Computed values

Formula & Symmetry & Case & Method & Remark & Formation energy [eV per atom] \\
\hline
YPS4 & C2/m & - & r²SCAN+rVV10 & - & -1.1 \\
orthorhombic Rb₆PtSn & Amm2 & - & DFT-r2SCAN & - & -0.1 \\
monoclinic MnV₂Br₆ & C2/m & - & r²SCAN+U+rVV10 & - & -1.2 \\
C15 PuNi₂ & - & - & DFT-r2SCAN & - & -0.3 \\
orthorhombic Gd₂TiO₅ & - & - & DFT-r2SCAN & - & -3.7 \\
Al₀.₇₅Fe₀.₂₅Pt₃ & Pm3̄m & random-alloy phase & DFT-r2SCAN & - & -0.6 \\
hexagonal AlTi₄N₃ & P6₃/mmc & - & DFT-r2SCAN & - & -1.6 \\
Sr₃V₁.₂₅Ti₀.₇₅O₇ & I4/mmm & random-alloy phase & r²SCAN+U & - & -3.1 \\
Nb₀.₅Fe₀.₅B & Cmcm & random-alloy phase & DFT-r2SCAN & - & -0.4 \\
Mg0.625Cu0.375O & Fm-3m & random alloy & DFT-r2SCAN & The cell didn't keep the structure that is given, since it was strained by 5%, so its values are those of a distorted form & -2.1 \\
monoclinic Ga₄SnO₈ & C2/m & - & DFT-r2SCAN & - & -2.0 \\
Zn₀.₃₇₁Cd₀.₆₂₉Te & F4̄3m & random-alloy phase & r²SCAN+rVV10 & - & -0.5 \\